Compound; Space group; System; Theory; Remark; Result; experiment
Rb2MoOBr5; I4mm; -; DD-PBE0; -; "computed largest gap near EF 3.630 eV; computed electronic gap between occupied and empty levels 3.630 eV; highest spin magnetic moment among all atomic sites 0.918 μB"; -
K2BaBiH; P2/m, #10; substitutional rubidium impurity at the barium site (RbBa), site fraction 1/6; HSE06 hybrid DFT; -; "computed largest gap near EF 1.148 eV; computed electronic gap between occupied and empty levels 0.000 eV"; -
indium digermanate; I4_1/amd, #141; -; DSH; -; "computed largest gap near EF 3.953 eV; computed electronic gap between occupied and empty levels 3.953 eV"; In2Ge2O7 (C2/m): band gap = 4.43 eV
Rb2PdO2; Immm, #71; substitutional sulfur impurity at the oxygen site (SO), site fraction 1/14; r2SCAN+D3(BJ)-ATM; -; "computed largest gap near EF 1.544 eV; computed electronic gap between occupied and empty levels 1.544 eV"; -
ZnV2O4; R3m, #160; neutral vacant zinc site (Va_Zn) (4-fold site), 28 atoms per supercell; r2SCAN50; -; "computed largest gap near EF 4.858 eV; computed electronic gap between occupied and empty levels 4.858 eV; total magnetic moment per cell 14 μB; highest spin magnetic moment among all atomic sites 1.673 μB"; -
orthorhombic lanthanum gallium oxide; Pnma, #62; substitutional aluminum impurity at the gallium site (AlGa), x_Al = 12.5%; DSH; -; "computed largest gap near EF 6.777 eV; computed electronic gap between occupied and empty levels 6.777 eV"; undoped LaGaO3 (orthorhombic perovskite, Pnma): band gap = 4.4 eV
Ga7AlN6P2; Pm, #6; -; HISS; -; "computed largest gap near EF 1.024 eV; computed electronic gap between occupied and empty levels 1.024 eV"; -
Ba4O3; P-43m; Cs substituting for Ba, 1 in 16; HSE06 hybrid DFT; doubtful: a hybrid seldom loses a moment, so this one has probably kept a false state from its start; "computed largest gap near EF 1.673 eV; computed electronic gap between occupied and empty levels 0.000 eV; total magnetic moment per cell 0.000 μB; highest spin magnetic moment among all atomic sites 0.000 μB"; -
GaBNP; Pmc21; Al substituting for B, 1 in 8; PBE0-1/3+SOC; -; "computed largest gap near EF 2.700 eV; computed electronic gap between occupied and empty levels 2.700 eV"; -
BaSiP2O8; C2/m; Ge substituting for Si, 1 in 4; HSE06 hybrid DFT; -; "computed largest gap near EF 7.057 eV; computed electronic gap between occupied and empty levels 7.057 eV"; -
Zr3S5Se; P1, #1; substitutional iodine impurity at the selenium site (ISe), site fraction 1/4; SG4; -; "computed largest gap near EF 0.849 eV; computed electronic gap between occupied and empty levels 0.000 eV"; -
In2Al3PAs4; I-4m2, #119; -; r2SCANh; -; "computed largest gap near EF 1.883 eV; computed electronic gap between occupied and empty levels 1.883 eV"; -